Computed values

compound; space group; experiment; method; remark; result
CdTe(100) contacted by Au(100); -; Au on CdTe: Schottky barrier for electrons 0.63 eV (low-resistivity n-type), Schottky barrier for holes 0.6 eV (single crystal, (100) face, as-deposited electroless contact, HNO3-HBr-tartaric acid etch and washing, photoemission current spectra); r²SCAN+rVV10 with HSE06 band edges; this method failed a lab check: a barrier's change between two metals on one substrate; "Φ_Bn 0.683 eV; Φ_Bp 0.608 eV"
V(110)/baddeleyite-structured HfO₂(−111); -; -; r²SCAN+rVV10; this method failed a lab check: a work of adhesion's change between two substrates; "ideal work of separation 2.53 J m-2; work of adhesion (limited to the metal's work of cohesion) 2.53 J m-2; contact angle 97.8 deg"
In₀.₉₃₇₅Al₀.₀₆₂₅As₀.₈₇₅Sb₀.₁₂₅/In₀.₆₂₅Al₀.₃₇₅As₀.₆₈₇₅Sb₀.₃₁₂₅ interface, (001) orientation, at the in-plane lattice constant of GaSb; -; -; HSE06 with spin–orbit coupling; -; "barrier height for electrons going from In₀.₉₃₇₅Al₀.₀₆₂₅As₀.₈₇₅Sb₀.₁₂₅ to In₀.₆₂₅Al₀.₃₇₅As₀.₆₈₇₅Sb₀.₃₁₂₅ 0.494 eV; barrier height for holes going from In₀.₉₃₇₅Al₀.₀₆₂₅As₀.₈₇₅Sb₀.₁₂₅ to In₀.₆₂₅Al₀.₃₇₅As₀.₆₈₇₅Sb₀.₃₁₂₅ -0.0105 eV; calculated band gap of In₀.₉₃₇₅Al₀.₀₆₂₅As₀.₈₇₅Sb₀.₁₂₅ 0.250 eV; calculated band gap of In₀.₆₂₅Al₀.₃₇₅As₀.₆₈₇₅Sb₀.₃₁₂₅ 0.734 eV"
Bi₄Ge₃O₁₂(100) on a SiO₂(001) [I-42d] substrate; -; -; r²SCAN+rVV10; -; d_min (film–substrate) 1.60 angstrom
Ge(111)/t-ZrO₂(100) heterojunction, coincidence cell 2; -; the interface of Ge with ZrO2: valence band offset 3.36 eV (Ge's edge is the higher, film, X-ray photoemission spectroscopy), conduction band offset 1.79 eV (ZrO2's edge is the higher, PLD film, XPS); r²SCAN+rVV10 with HSE06 band edges; -; "barrier height for holes going from Ge to ZrO₂ 4.00 eV; barrier height for electrons going from ZrO₂ to Ge -1.02 eV"
TiS₂(0001)/NiF₂(110) heterojunction; -; -; r²SCAN+rVV10 with HSE06 band edges; -; "barrier height for holes going from TiS₂ to NiF₂ 2.97 eV; barrier height for electrons going from NiF₂ to TiS₂ -2.41 eV"
Ca₂SnO₄(010) on a CuInSe₂(101) substrate; -; -; r²SCAN+rVV10; -; "ideal work of separation 0.838 J m-2; d_min (film–substrate) 1.89 angstrom; interface dipole Δ -2.13 eV"
MoSe2 on GeSe; -; -; r²SCAN+rVV10 with HSE06 band edges; this method failed a lab check: barrier for holes; barrier height for holes going from GeSe to MoSe₂ 0.577 eV
Al(111) on a ferroelectric orthorhombic HfO₂(210) substrate; -; -; r²SCAN+rVV10; -; "d_min (film–substrate) 1.84 angstrom; interface dipole Δ 0.763 eV"
NbTe₄(100) on a ZnSnAs₂(110) substrate; -; -; r²SCAN+rVV10; -; "d_min (film–substrate) 2.63 angstrom; interface dipole Δ -0.271 eV"
Ni₂CrS₄; Imma; -; r²SCAN+rVV10; the crystal is unstable; exothermicity of the reaction with Mg(s) 3.20 eV per Mg atom
Sr₄P₂O(110) contacted by NiGe(101); -; -; r²SCAN+rVV10 with HSE06 band edges; this method failed a lab check: a barrier's change between two metals on one substrate; "Φ_Bn 1.38 eV; Φ_Bp 0.522 eV"